Simulation summary

N substituting for C in Zr2AlC MAX phase [P63/mmc] (1 in 8) was studied in r²SCAN, where its substitution energy E<sub>sub</sub> equals -2.07 eV.
Substitutional cobalt on the ruthenium site (CoRu) in skutterudite LaRu<sub>4</sub>P<sub>12</sub> (sublattice concentration 1/8) was studied in SevenNet-0 (machine-learned potential), where its substitution energy E<sub>sub</sub> equals 0.33 eV.
Within GGA-PBE, neutral antisite silver on the aluminum sublattice (AgAl) (next to 2 Ag and 10 Al) in AgAl<sub>6</sub> [C2/m] (28-atom supercell, Al-rich conditions) (remark: doubtful: it includes the strain energy of another functional's geometry) is found to have a formation energy E<sub>f</sub> of -0.11 eV.
An ultrathin sheet of 3R-tantalum disulphide (1 monolayer) was studied in PBE+rVV10L, where its DOS within ~0.2 eV of E<sub>F</sub> equals 0.749 states/eV per atom.
Within GGA-PBE, ordered Sr<sub>0.5</sub>Ca<sub>0.5</sub>Cu<sub>5</sub> [P6/mmm] is found to have a lattice constant a of 5.194 Å and a unit-cell parameter c of 8.108 Å.
BaCaH<sub>4</sub>Ge<sub>2</sub>O<sub>8</sub> [I-4] was studied in MACE-MPA-0 (machine-learned potential) (remark: doubtful: the cell and its end members may not have kept one structure), where its energy of mixing ΔE<sub>mix</sub> (reference states: BaH<sub>2</sub>GeO<sub>4</sub> and CaH<sub>2</sub>GeO<sub>4</sub>, both in space group I-42d) equals 23.90 meV atom⁻¹.
Ru<sub>9</sub>Hg<sub>3</sub>B<sub>2</sub>C [P-3m1] was studied in MS2 (remark: doubtful: it includes the strain energy of another functional's geometry), where its E<sub>f</sub> equals 0.36 eV per atom.
Within MACE-MPA-0 (machine-learned potential), Ca<sub>2</sub>SnO<sub>4</sub> (dicalcium stannate) [Pbam] is found to have an E<sub>f</sub> of -2.64 eV per atom.
A (010)-oriented surface of CMoN₂Ta₂ [#38] (thickness t = 9.1 Å) was studied in GGA-PBEsol, where its DOS within ~0.2 eV of E<sub>F</sub> equals 0.650 states/eV per atom.
The (10-10) face of PtSb<sub>2</sub> (platinum diantimonide) [P-3m1] (3.5 Å thick film) was studied in PET-OMAD-S (machine-learned potential), where its E<sub>surf</sub> equals 0.75 J/m2.
Within PET-MAD-S 1.6+D3(BJ) (machine-learned potential), rock-salt calcium monoselenide [Fm-3m] is found to have a modulus of rigidity (Hill average) of 35.68 GPa, a modulus of elasticity (Hill average) of 87.10 GPa, an elastic stiffness c11 of 119.7 GPa, an elastic stiffness c12 of 18.08 GPa, an elastic stiffness c44 of 28.07 GPa and a Voigt-Reuss-Hill Poisson ratio ν<sub>VRH</sub> of 0.221.
Within HSE06@PBE, ordered Ge<sub>0.5</sub>Si<sub>0.5</sub>O<sub>2</sub> [C2] is found to have a computed E<sub>g</sub> of 6.07 eV.